Computed values

compound	space group	lab value	functional	result
Co8N	Fm-3m, #225	-	r2SCAN meta-GGA	density 8.75 g/cm³; energy above competing phases 86 meV/atom; cohesive energy 4.65 eV/atom; states at Fermi level 0.77 per eV per atom
IrSi2	Fm-3m, #225	-	r2SCAN meta-GGA	density 9.02 g/cm³; energy above competing phases 58 meV/atom; cohesive energy 6.01 eV/atom; states at Fermi level 0.31 per eV per atom
Y3Rh4Ge13	Pm-3n, #223	-	r2SCAN meta-GGA	density 7.48 g/cm³; energy above competing phases 75 meV/atom; cohesive energy 4.75 eV/atom; states at Fermi level 0.27 per eV per atom
chalcopyrite-type BeSiP2	-	-	LAK	density 2.43 g/cm³; energy above competing phases -147 meV/atom
BaFe2H6	P6/mmm, #191	-	r2SCAN meta-GGA	density 4.57 g/cm³; energy above competing phases 10 meV/atom; cohesive energy 3.08 eV/atom; states at Fermi level 0.16 per eV per atom
V4GaSnC2	P-6m2, #187	-	r2SCAN meta-GGA	density 6.88 g/cm³; energy above competing phases 46 meV/atom; cohesive energy 5.46 eV/atom; states at Fermi level 0.59 per eV per atom
Bi2MoO6	Cmce, #64	Bi2MoO6 (γ, Pca21): density = 8.26 g/cm³ (observed density)	r2SCAN meta-GGA	density 8.41 g/cm³; energy above competing phases 59 meV/atom; cohesive energy 4.71 eV/atom
D019 Co3Pt	P63/mmc	-	r2SCAN meta-GGA	density 12.87 g/cm³; energy above competing phases -49 meV/atom; cohesive energy 5.08 eV/atom; states at Fermi level 0.49 per eV per atom
Ba4Sc3O10	I4/mmm	-	r2SCAN meta-GGA	density 5.35 g/cm³; energy above competing phases 91 meV/atom; cohesive energy 5.89 eV/atom; states at Fermi level 0.64 per eV per atom
FeAlTiO5	Cmc2_1, #36	-	r²SCAN+U	density 4.05 g/cm³; energy above competing phases 37 meV/atom
calcite-type VBO3	R-3c	-	r²SCAN+U	density 4.05 g/cm³; energy above competing phases -41 meV/atom
LiSrB3S6	Cc, #9	-	r²SCAN+rVV10	density 2.36 g/cm³; energy above competing phases 8 meV/atom; cohesive energy 4.74 eV/atom